With r²SCAN+D3(BJ), we obtain for Br₂I₂Sn (C2/c) (at 1 GPa) (remark: doubtful) a hole mass (harmonic mean over directions) of 1.680 m_e.

With LDA, we obtain for AgAl₄Au₃O₈ (Imm2) (remark: doubtful) a hole mass (harmonic mean over directions) of 0.493 m_e.

With LDA, we obtain for C₄H₉PO₄S (Pc) a hole mass (harmonic mean over directions) of 1.858 m_e.

With rev-vdW-DF2, we obtain for Sb2O3 (P21/m) (remark: doubtful) a hole mass (harmonic mean over directions) of 1.336 m_e.

With HLE16, we obtain for Al₆OS₂Se₆ (Imm2) a hole mass (harmonic mean over directions) of 3.396 m_e.

Calculations on Ba₃In₂O₆ (I4/mmm) (uniaxial [100] strain of +1.5%) with r2SCAN yield a hole mass (harmonic mean over directions) of 0.937 m_e, an energy relative to the unstrained cell of 0.758 meV/atom and a uniaxial stress, positive in tension of 1.031 GPa.

With r2SCAN, we obtain for Ta2MoO8 (Cmm2) (+2.4% biaxial strain in the (100) plane, other dimensions held) a hole mass (harmonic mean over directions) of 2.512 m_e, an energy relative to the unstrained cell of 19.49 meV/atom and a mean in-plane stress, positive in tension of 8.916 GPa.

With r²SCAN+D3(BJ), we obtain for C₈H₄N₂ (P2₁/c) a hole mass (harmonic mean over directions) of 1.928 m_e.

Calculations on CdI2-type NiO₂ with r²SCAN+D3(BJ) (remark: doubtful) yield a hole mass (harmonic mean over directions) of 3.414 m_e.

With rVV10, we obtain for C₂H₆N₁₀O₂ (P1̄) ((001) biaxial strain, ε = +1%) (remark: doubtful) a hole mass (harmonic mean over directions) of 3.978 m_e.

With PBEsol, we obtain for Ge₄Si (R3̄m) (at 4.5 GPa) (remark: doubtful: the gap is so narrow that the bands may be inverted) a hole mass (harmonic mean over directions) of 0.086 m_e.

Calculations on MgS₄Sc₂ (R3̄m) (shear strain of +3.6% between the [112̄0] and [11̄00] directions) with rev-vdW-DF2 yield a hole mass (harmonic mean over directions) of 1.785 m_e, an energy relative to the unstrained cell of 1.374 meV/atom and a shear stress of 0.519 GPa.

With r²SCAN+D3(BJ), we obtain for PtBr2I2 (Cmmm) a hole mass (harmonic mean over directions) of 0.961 m_e.

With PBEsol, we obtain for S₃Y₂ (Fddd) ((001) biaxial strain, ε = +1%) a hole mass (harmonic mean over directions) of 0.554 m_e, an energy relative to the unstrained cell of 1.313 meV/atom and a mean in-plane stress, positive in tension of 1.005 GPa.

With HLE16, we obtain for B8 BeSe (at 2 GPa) a hole mass (harmonic mean over directions) of 0.416 m_e.

With HSE06, we obtain for GeMgN₂ (Cm) (remark: doubtful) a hole mass (harmonic mean over directions) of 1.301 m_e.

With HSE06, we obtain for Ag₂Br₄KRb₅ (C2/m) (remark: doubtful) a hole mass (harmonic mean over directions) of 1.392 m_e.

With vdW-DF-cx, we obtain for LaN₂OTa (Fmmm) (uniaxial [100] strain of +3%) (remark: doubtful) a hole mass (harmonic mean over directions) of 2.462 m_e.

With LDA, we obtain for K2CuAuI6 (I4/mmm) (remark: doubtful: the gap is so narrow that the bands may be inverted) a hole mass (harmonic mean over directions) of 0.160 m_e.

With TASK, we obtain for Al₄As₄InSb (I4̄m2) ((001) biaxial strain, ε∥ = +2.4%, ε⊥ = 0) a hole mass (harmonic mean over directions) of 0.261 m_e.

Calculations on O₄PSc (P6₂22) (keeping the AlPO₄ lattice) with r2SCAN yield a hole mass (harmonic mean over directions) of 2.849 m_e.

Calculations on 21R-SiC (R3m) (+6.75% shear strain between [1-100] and [11-20]) with PBEsol yield a hole mass (harmonic mean over directions) of 0.621 m_e, an energy relative to the unstrained cell of 27.89 meV/atom and a shear stress of 12.77 GPa. In experiments on unstrained SiC (α, hexagonal, P63mc), the hole mass is 1 m_e.

With r2SCAN, we obtain for Br₆IRb (P1̄) (remark: doubtful) a hole mass (harmonic mean over directions) of 1.397 m_e.

Calculations on CS₂ (Cmce) (at 0.5 GPa) with r²SCAN+rVV10 (remark: doubtful) yield a hole mass (harmonic mean over directions) of 1.022 m_e.

With r2SCAN, we obtain for AgSe₂Y (C2/m) ((100) biaxial strain, ε∥ = +3%, ε⊥ = 0) a hole mass (harmonic mean over directions) of 0.693 m_e, an energy relative to the unstrained cell of 15.51 meV/atom and a mean in-plane stress, positive in tension of 3.049 GPa.

With PBEsol, we obtain for Li₃PSe₄ (Pmn2₁) ((010) biaxial strain, ε = -1.6%) (remark: doubtful) a hole mass (harmonic mean over directions) of 1.359 m_e.

Calculations on C₂₆H₂₆S₂ (P1̄) (at 1 GPa) with LDA yield a hole mass (harmonic mean over directions) of 1.612 m_e.

With PBEsol, we obtain for Al₂O₇Si₂ (P2₁/c) (remark: doubtful) a hole mass (harmonic mean over directions) of 3.004 m_e.

With optB88-vdW, we obtain for Cd₂PbSe₄Zn (Pm) a hole mass (harmonic mean over directions) of 0.614 m_e.

With r2SCAN, we obtain for Cu₃La₂O₆Y (C2/m) ((001) biaxial strain, ε∥ = +3%, ε⊥ = 0) (remark: doubtful) a hole mass (harmonic mean over directions) of 2.034 m_e.

Calculations on Sr2BiNbO6 (C2/m) with r2SCAN yield a hole mass (harmonic mean over directions) of 0.457 m_e, a shear modulus (Hill average) of 51.87 GPa, a Young's modulus (Hill average) of 138.2 GPa, a Poisson's ratio (Hill average) of 0.332 and a longitudinal speed of sound in a polycrystal of 5.667 km/s.

With LDA, we obtain for C₂₀H₈N₂S₄ (P2₁) (at 6 GPa) a hole mass (harmonic mean over directions) of 1.233 m_e.